gaseous AlCl⁺, doublet, cation of: aluminium monochloride by ωB97X-D3(BJ) → zero-point energy 0.038 eV, harmonic wavenumber 612 cm-1
gaseous TiBr4, name: titanium tetrabromide by ωB97X-D3(BJ) → zero-point energy 0.119 eV, lowest harmonic wavenumber 71 cm-1, highest harmonic wavenumber 418 cm-1
gaseous AlCl(OSiH3), name: chloro(siloxo)aluminium by ωB97X-D3(BJ) → zero-point energy 0.847 eV, highest harmonic wavenumber 2254 cm-1
gaseous TiF4(thf), name: tetrafluoro(tetrahydrofuran)titanium by ωB97X-D3(BJ) → zero-point energy 3.536 eV
gaseous SiBrI3, name: bromotriiodosilane by ωB97X-D3(BJ) → zero-point energy 0.127 eV, lowest harmonic wavenumber 65 cm-1, highest harmonic wavenumber 490 cm-1
gaseous NHMe⁻, singlet, anion of: methylaminyl radical by ωB97X-D3(BJ) → zero-point energy 1.287 eV, lowest harmonic wavenumber 315 cm-1, highest harmonic wavenumber 3382 cm-1
gaseous SiCl3(OMe)⁻, doublet, anion of: trichloro(methoxy)silane by ωB97X-D3(BJ) → zero-point energy 1.276 eV
gaseous BCl2(NMe3)⁺, singlet, cation of: dichloro(trimethylamine)boron by ωB97X-D3(BJ) → zero-point energy 3.610 eV
gaseous C2F5I⁻, doublet, anion of: pentafluoroiodoethane by ωB97X-D3(BJ) → zero-point energy 0.661 eV, lowest harmonic wavenumber 56 cm-1, highest harmonic wavenumber 1331 cm-1
gaseous RuH2(CO)2⁺, doublet, rearranged, cation of: dicarbonyldihydridoruthenium by ωB97X-D3(BJ) → zero-point energy 0.866 eV, lowest harmonic wavenumber 84 cm-1, highest harmonic wavenumber 2482 cm-1
gaseous Ir(allyl)(CO)2⁻, doublet, anion of: (allyl)dicarbonyliridium by ωB97X-D3(BJ) → zero-point energy 2.341 eV
gaseous InFBr⁻, singlet, anion of: bromofluoroindium by ωB97X-D3(BJ) → zero-point energy 0.044 eV